[HSE06 hybrid DFT] ordered Ga0.25Al0.75P (space group P-43m), Cu_Ga center, alloy with an ordered atomic arrangement (remark: less sure for a partly filled d or f shell; this method missed its lab check): transition level above valence band (0/-1) = 0.63 eV, transition level below conduction band (0/-1) = 1.67 eV, transition level above valence band (-1/-2) = 1.21 eV, transition level below conduction band (-1/-2) = 1.10 eV
[HSE06 hybrid DFT] h-BN (space group P63/mmc), Mg on B's site next to interstitial H, at the measured lattice, charge +1, spin 1/2, about C1 symmetry, nucleus: N with 2 B at 1.44 Å and 1 Mg at 2.00 Å, with the most spin: isotropic ¹⁴N hyperfine coupling a = 34.1 MHz, axial ¹⁴N hyperfine coupling b (A∥ = a + 2b) = 29.8 MHz, quadrupole coupling eQVzz/h of ¹⁴N = 3.52 MHz, field-gradient asymmetry η = 0.48, net spin on the atom (in its Voronoi cell) = 0.573 electrons, net s spin on the atom (in its PAW sphere) = 0.020 electrons
[r²SCAN+rVV10] magnesium cluster (n = 4) on a bare ZrN(100) substrate, most stable configuration found, no reaction with the surface (remark: this method missed its lab check): binding energy per atom against isolated adatoms (positive if bound) = 0.45 eV, energy per atom relative to the bulk metal = 0.08 eV, binding energy per atom against free atoms (positive if bound) = 1.73 eV, energy to split into adsorbed clusters of 2 and 2 atoms = 0.89 eV
[PBE0-D3(BJ)//ωB97X-D3(BJ)] gaseous TePhCl, name: chloro(phenyl)tellurium (remark: not checked against measurements): vertical ionization energy = 8.07 eV, adiabatic ionization energy = 7.78 eV, vertical electron affinity = 0.79 eV, adiabatic electron affinity = 1.72 eV, anion vertical detachment energy = 2.70 eV
[TASK on r²SCAN geometries] In2O3 (Ia-3) with Sb on 1.56% of the In sites (4.8×10²⁰ cm⁻³), periodic array of neutral dopants, site beside 6 O, at the undoped r2SCAN lattice, no spin-orbit coupling (remark: not checked against measurements): Fermi level above the conduction band edge (undoped host with as many electrons in rigid bands) = 1.110 eV, density of states at the Fermi level (undoped host with as many electrons in rigid bands) = 1.6e+21 per eV per cm³
[GGA-PBEsol] HfO2 (amorphous, surface OH: 6.7 nm⁻²), band of the symmetric Hf-O stretch of OH bonded to two Hf (mixed with the Hf-O stretch of OH bonded to Hf; one mode per cell) at the reacting site before the step O-H* + MoO2Cl2 → O-MoO2Cl* + HCl, 1.2 nm² supercell (remark: such values missed their lab check in r2SCAN+rVV10; one small patch, and a learned potential made the glass; less sure, as it couples to atoms that were held): harmonic wavenumber = 512 cm-1
[RPBE//rev-vdW-DF2] additional Cl atom adsorbed on the Si-terminated (10-12) surface of TaSi2 carrying 7.9 preadsorbed Cl per nm², 1.53 nm² surface supercell (remark: the same calculation in rev-vdW-DF2 missed its lab check on clean surfaces; the surface itself rearranges; the layer rearranges into a lower form than its reference; the layer has a lower arrangement that the search missed; may include a further rebuilding of the surface): adsorption energy (negative if bound) = -2.04 eV, change in adsorption energy from the clean surface (positive if weaker) = 1.07 eV
[r²SCAN+rVV10] perovskite CaTiO3 with 1 W for Ti and 1 Ca vacancy in 8 formula units, lowest arrangement found, stress-free, space group P1, pseudocubic axes a ≤ b ≤ c (remark: not checked against measurements; the perovskite cell's tilts and polarity may come from its cation order; the cell is polar, so this may be a frozen ferroelectric's response; includes local shifts around the defects): ionic polarization from formal charges = 12.0 μC/cm²